When intermetallic BaSrMg$_{4}$Ag$_{6}$ (space group P6/mmm) (+3% biaxial strain parallel to (10$\bar{1}$0)) is calculated with GGA-PBEsol, the electronic density of states near the Fermi level (within about 0.4 eV) is 0.478 states/eV per atom and the average in-plane normal stress (+ tensile, − compressive) is 2.710 GPa.
When intermetallic ScTiZr$_{6}$Cu$_{4}$ (space group I4mm) is calculated with SOGGA, the electronic density of states near the Fermi level (within about 0.4 eV) is 0.733 states/eV per atom.
We ran vdW-DF-cx on intermetallic HfZrIr$_{4}$Ga$_{2}$ (space group Cmmm) and found that its electronic density of states near the Fermi level (within about 0.4 eV) is 0.246 states/eV per atom.
We ran HSE12s on intermetallic SrCdIn (space group Imm2) and found that its electronic density of states near the Fermi level (within about 0.4 eV) is 0.366 states/eV per atom.
When lanthanum silver silicide (LaAg$_{2}$Si$_{2}$) (space group Fmmm) is calculated with PBEsol+SOC, the electronic density of states near the Fermi level (within about 0.4 eV) is 0.275 states/eV per atom.
We ran TM on LaY3Ag2 (space group P4/mmm) and found that its electronic density of states near the Fermi level (within about 0.4 eV) is 1.116 states/eV per atom.
We ran HSE on cubic perovskite BaMoO3 (space group Pm-3m) and found that its electronic density of states near the Fermi level (within about 0.4 eV) is 0.321 states/eV per atom.
We ran rMS-RPBEl on intermetallic Ru$_{4}$Al$_{3}$Sn (space group Im$\bar{3}$m) and found that its electronic density of states near the Fermi level (within about 0.4 eV) is 0.683 states/eV per atom.
We ran BEEF-vdW on intermetallic PtPd$_{2}$Al (space group I4/mcm) and found that its electronic density of states near the Fermi level (within about 0.4 eV) is 0.620 states/eV per atom.
We ran GGA-PBEsol on intermetallic Pt$_{3}$Ag (space group C2/m) and found that its electronic density of states near the Fermi level (within about 0.4 eV) is 1.110 states/eV per atom.
We ran AM05 on yttrium indium nitride (Y$_{2}$InN) (space group C2/m) and found that its electronic density of states near the Fermi level (within about 0.4 eV) is 0.582 states/eV per atom.
We ran GGA-PBEsol on Ru2Ni3 (space group C2/m) and found that its electronic density of states near the Fermi level (within about 0.4 eV) is 1.497 states/eV per atom, its spin polarization around the Fermi energy is -22.06 %, its highest Gamma-point phonon wavenumber of the calculated cell is 290.7 cm-1 and its max. atomic spin moment m$_{s}$ is 0.530 μB.
We ran HSE on tantalum vanadium nitride (TaV$_{2}$N$_{3}$) (space group P31m) and found that its electronic density of states near the Fermi level (within about 0.4 eV) is 0.264 states/eV per atom.
We ran r2SCAN+rVV10 on Mo3As2P (space group P-62c) and found that its electronic density of states near the Fermi level (within about 0.4 eV) is 0.418 states/eV per atom and its mixing energy relative to MoP and MoAs in the P$\bar{6}$m2 structure is 20.20 meV per atom.
We ran DFT-LDA on TiSi$_{4}$TaC$_{6}$ (space group P3m1) ((10$\bar{1}$0) plane strained biaxially by +2.4%, remaining dimensions unchanged) (remark: doubtful: the average over energy may be far from the value at the Fermi level itself, and can even change the other way) and found that its electronic density of states near the Fermi level (within about 0.4 eV) is 0.191 states/eV per atom.
We ran DFT-LDA on Y$_{6}$C$_{2}$NO$_{3}$ (space group C2/m) (P = 6 GPa) and found that its electronic density of states near the Fermi level (within about 0.4 eV) is 0.134 states/eV per atom.